{"formula": "SiMe3(NMe2) adsorbed on amorphous SiO2 with 2.1 OSiMe3 and 2.1 OH per nm²", "case": "molecular adsorption, coverage 0.69 nm⁻²", "xc": "r2SCAN+rVV10", "remark": "not checked against measurements; one small patch, and a learned potential made the glass; the surface is metastable, as it has a lower form", "E_ads (negative for stable adsorption) [eV]": -0.60}